{"formula": "Zr3Sn2C2", "sg": "R-3m", "xc": "DFT (r2SCAN)", "calculated energy gap [eV]": 0.0}
{"formula": "CsLi3Ba3Pt3", "sg": "Cmcm", "xc": "r²SCAN+rVV10", "crystal density [g/cm3]": 5.73, "E_hull (compound itself excluded from the hull) [meV per atom]": 16, "cohesive energy of the solid [eV/atom]": 3.59, "N(E_F) [per eV per atom]": 0.56}
{"formula": "ordered Sr0.25Ca0.75", "sg": "#221", "xc": "DFT (PBEsol)", "bulk modulus B [GPa]": 16}
{"formula": "HfZrN2IBr", "sg": "Pm", "xc": "DFT (r2SCAN)", "bulk modulus B [GPa]": 30}
{"formula": "Sn5Te6", "sg": "#166", "xc": "r²SCAN+rVV10", "bulk modulus B [GPa]": 37}
{"formula": "K4Zn2OS3", "sg": "#8", "xc": "hybrid DFT (HSE06)", "magnetic moment per atom [μB/atom]": 0.0}
{"formula": "Cr12Ge6O27Cl4F2", "sg": "#5", "case": "(001) surface", "xc": "r²SCAN+U+rVV10", "IP [eV]": 7.4}
{"formula": "BiSb3S6", "sg": "#11", "xc": "r²SCAN+rVV10", "effective static dielectric constant seen by a point charge": 45.9}
{"formula": "RbKSn2O3", "sg": "#166", "case": "(0001) surface", "xc": "DFT (r2SCAN)", "remark": "may be polar", "surface energy σ [J/m^2]": 0.5}
{"formula": "LaCuMgS3", "sg": "#63", "xc": "DFT (r2SCAN)", "bulk modulus B [GPa]": 78}
{"formula": "NaIrCdH6", "sg": "#216", "xc": "DFT (r2SCAN)", "volume per atom [Å³/atom]": 11}
{"formula": "FeNi2Zn", "sg": "#139", "xc": "DFT (r2SCAN)", "calculated energy gap [eV]": 0.0}
{"formula": "CsAlSb4", "sg": "Pnma", "xc": "hybrid DFT (HSE06)", "E_f [eV/atom]": -0.3}
{"formula": "PbO", "sg": "#62", "xc": "DFT (r2SCAN)", "hydrogenic donor binding energy [meV]": 17.6, "effective Bohr radius of a hydrogenic donor [Å]": 22.0, "effective static dielectric constant seen by a point charge": 19.1}
{"formula": "TaW2Mo", "sg": "Fm-3m", "xc": "DFT (r2SCAN)", "shear modulus [GPa]": 121, "Young's modulus E [GPa]": 318}
{"formula": "ZnHfN2", "sg": "#33", "xc": "DFT (r2SCAN)", "shear modulus [GPa]": 51, "Young's modulus E [GPa]": 137}